First-principles data

compound	symmetry	system	functional	remark	result	experimental value
cubic AsGa	Pa-3, no. 205	on the lattice of InAs	PBEsol	-	G_H 27.19 GPa; Hill Young's modulus E_H 56.26 GPa; single-crystal elastic constant C11 56.59 GPa; single-crystal elastic constant C12 1.93 GPa; single-crystal elastic constant C44 27.09 GPa; longitudinal sound velocity v_l (polycrystalline) 3.468 km/s	unstrained AsGa (F-43m): shear modulus 47 GPa (polycrystal, 298 K), longitudinal speed of sound 5.12 km/s; unstrained AsGa (zincblende, F-43m): Young's modulus 120 GPa
AuCu3-type In3Y	Pm-3m, no. 221	-	PET-MAD-S 1.6 (machine-learned potential)	-	G_H 26.77 GPa; Hill Young's modulus E_H 68.81 GPa; single-crystal elastic constant C11 81.29 GPa; single-crystal elastic constant C12 39.47 GPa; single-crystal elastic constant C44 31.58 GPa; Poisson's ratio from the Hill-averaged bulk and shear moduli 0.285	-
tetragonal NiPdZr2	P4/mmm, no. 123	-	EAM (force field)	doubtful: it relaxed to a cell whose proportions differ from the given one's by over 8%	G_H 40.67 GPa; Hill Young's modulus E_H 110.9 GPa; single-crystal elastic constant C11 170.4 GPa; single-crystal elastic constant C12 104.8 GPa; single-crystal elastic constant C13 127.9 GPa; single-crystal elastic constant C33 162.6 GPa	-
alpha-Ti	P63/mmc	-	MEAM (force field)	-	G_H 45.55 GPa; Hill Young's modulus E_H 120.1 GPa; single-crystal elastic constant C11 170.6 GPa; single-crystal elastic constant C12 80.59 GPa; single-crystal elastic constant C13 74.96 GPa; single-crystal elastic constant C33 187.3 GPa	shear modulus 45.6 GPa (α), Young's modulus 120 GPa (typical value), C11 162.4 GPa (α, hexagonal close-packed, single crystal, 298 K, adiabatic), C12 92 GPa (hcp), C13 69 GPa (hcp, single crystal, 298 K), C33 180.7 GPa (α, hexagonal close-packed, single crystal, 298 K, adiabatic)
hexagonal Hf4Zn3	P6/mmm, no. 191	-	PET-OMat-S (machine-learned potential)	-	G_H 46.82 GPa; Hill Young's modulus E_H 121.8 GPa; single-crystal elastic constant C11 171.1 GPa; single-crystal elastic constant C12 78.74 GPa; single-crystal elastic constant C13 59.75 GPa; single-crystal elastic constant C33 179.8 GPa	-
Cu2InGaO4	P-3m1	-	r2SCAN	-	G_H 46.74 GPa; Hill Young's modulus E_H 127.2 GPa; single-crystal elastic constant C11 200.8 GPa; single-crystal elastic constant C12 92.06 GPa; single-crystal elastic constant C13 111.2 GPa	-
hexagonal Ge2Ni6Si	P-6, no. 174	-	PET-OMat-S (machine-learned potential)	-	G_H 64.00 GPa; Hill Young's modulus E_H 171.1 GPa; single-crystal elastic constant C11 284.7 GPa; single-crystal elastic constant C12 140.2 GPa; single-crystal elastic constant C13 152.0 GPa; single-crystal elastic constant C33 174.3 GPa	-
SrHfO3	Pm-3m	on the lattice of SrMoO3	PBE	-	G_H 127.9 GPa; Hill Young's modulus E_H 330.6 GPa; single-crystal elastic constant C12 117.8 GPa; single-crystal elastic constant C44 87.10 GPa; polycrystalline shear wave velocity 3.954 km/s	unstrained SrHfO3 (orthorhombic perovskite, Pnma): shear modulus 87.9 GPa (ceramic, 298 K, 91% dense, ultrasonic pulse-echo), transverse speed of sound 3531 m/s, or 3.531 km/s (ceramic, 298 K, 91% dense, ultrasonic pulse-echo); unstrained SrHfO3 (perovskite, Pnma): Young's modulus 220 GPa (polycrystal, 91% dense)
monoclinic Ge2HfO8Zr	C2/m, no. 12	-	SevenNet-0 (machine-learned potential)	-	G_H 68.68 GPa; Hill Young's modulus E_H 173.8 GPa; Poisson's ratio from the Hill-averaged bulk and shear moduli 0.266; longitudinal sound velocity v_l (polycrystalline) 5.784 km/s; polycrystalline shear wave velocity 3.268 km/s; Debye temperature derived from elastic moduli 476.9 K	-
rhombohedral BiFe2LaO6	R3, no. 146	-	PET-OMat-S (machine-learned potential)	-	G_H 62.43 GPa; Hill Young's modulus E_H 159.6 GPa; single-crystal elastic constant C11 247.1 GPa; single-crystal elastic constant C12 116.2 GPa; single-crystal elastic constant C13 61.88 GPa; single-crystal elastic constant C33 155.8 GPa	-
B1 BaS	-	-	rSCAN	-	G_H 26.50 GPa; Hill Young's modulus E_H 66.29 GPa; single-crystal elastic constant C11 99.82 GPa; single-crystal elastic constant C12 16.62 GPa; single-crystal elastic constant C44 19.43 GPa	-
LaNbC2	R-3m	-	PET-OMat-S (machine-learned potential)	-	G_H 104.8 GPa; Hill Young's modulus E_H 260.9 GPa; single-crystal elastic constant C11 280.1 GPa; single-crystal elastic constant C12 86.10 GPa; single-crystal elastic constant C13 114.3 GPa; single-crystal elastic constant C33 355.9 GPa	-
rock salt AlN	-	-	MACE-MPA-0 (machine-learned potential)	-	G_H 222.4 GPa; Hill Young's modulus E_H 514.1 GPa; single-crystal elastic constant C11 445.2 GPa; single-crystal elastic constant C12 150.5 GPa; single-crystal elastic constant C44 293.2 GPa	AlN (P63mc): shear modulus 130 GPa; AlN (hexagonal, P63mc): Young's modulus 350 GPa (ceramic, approximate)
PbSn3Ge4	Amm2	-	GFN1-xTB (tight binding)	-	G_H 18.78 GPa; Hill Young's modulus E_H 51.27 GPa	-
rhombohedral Cs2MgO6S2	R-3m, no. 166	-	PBEsol	-	G_H 22.33 GPa; Hill Young's modulus E_H 53.44 GPa; single-crystal elastic constant C11 114.2 GPa; single-crystal elastic constant C12 37.49 GPa; single-crystal elastic constant C13 14.64 GPa	-
orthorhombic Cu2In3Ni2Sn	Pmm2, no. 25	-	PET-OMat-S (machine-learned potential)	-	G_H 25.35 GPa; Hill Young's modulus E_H 69.05 GPa	-
tetragonal Ag6InZn	P4/mmm, no. 123	-	PET-MAD-S 1.6 (machine-learned potential)	-	G_H 22.23 GPa; Hill Young's modulus E_H 60.99 GPa; single-crystal elastic constant C11 92.86 GPa; single-crystal elastic constant C12 70.43 GPa; single-crystal elastic constant C13 72.94 GPa; single-crystal elastic constant C33 94.21 GPa	-
HfMo5N6	C2/m	-	PET-OMAD-S (machine-learned potential)	-	G_H 187.6 GPa; Hill Young's modulus E_H 471.5 GPa; Poisson's ratio from the Hill-averaged bulk and shear moduli 0.257; longitudinal sound velocity v_l (polycrystalline) 7.508 km/s; polycrystalline shear wave velocity 4.295 km/s; Debye temperature derived from elastic moduli 657.2 K	-
monoclinic As4Cr3Ru	P2/m, no. 10	-	PET-OMat-S (machine-learned potential)	-	G_H 48.69 GPa; Hill Young's modulus E_H 127.0 GPa	-
hexagonal close-packed Pd	-	-	GFN1-xTB (tight binding)	-	G_H 9.94 GPa; Hill Young's modulus E_H 29.17 GPa; single-crystal elastic constant C11 166.1 GPa; single-crystal elastic constant C12 162.9 GPa; single-crystal elastic constant C13 124.3 GPa; single-crystal elastic constant C33 197.0 GPa	Pd (Fm-3m): shear modulus 46 GPa; Pd (fcc, Fm-3m): Young's modulus 117 GPa
Zn2STe	R3m	-	PBEsol	-	G_H 27.20 GPa; Hill Young's modulus E_H 70.84 GPa; single-crystal elastic constant C11 101.0 GPa; single-crystal elastic constant C12 39.27 GPa; single-crystal elastic constant C13 35.61 GPa	-
LuScIn2N4	Cm	-	PET-OMAD-S (machine-learned potential)	-	G_H 113.8 GPa; Hill Young's modulus E_H 283.6 GPa; Poisson's ratio from the Hill-averaged bulk and shear moduli 0.247; longitudinal sound velocity v_l (polycrystalline) 6.293 km/s; polycrystalline shear wave velocity 3.649 km/s; Debye temperature derived from elastic moduli 522.5 K	-
monoclinic N4W3Zr	C2/m, no. 12	-	PET-OMat-S (machine-learned potential)	-	G_H 83.20 GPa; Hill Young's modulus E_H 228.0 GPa; Poisson's ratio from the Hill-averaged bulk and shear moduli 0.370; longitudinal sound velocity v_l (polycrystalline) 5.500 km/s; polycrystalline shear wave velocity 2.496 km/s; Debye temperature derived from elastic moduli 378.3 K	-
zinc blende GeSi	F-43m, no. 216	-	MACE-MPA-0 (machine-learned potential)	-	G_H 42.90 GPa; Hill Young's modulus E_H 108.1 GPa; ΔE relative to Imm2 13.31 meV/atom; Poisson's ratio from the Hill-averaged bulk and shear moduli 0.260; empirically predicted hardness H_V 6.478 GPa; longitudinal sound velocity v_l (polycrystalline) 5.862 km/s	-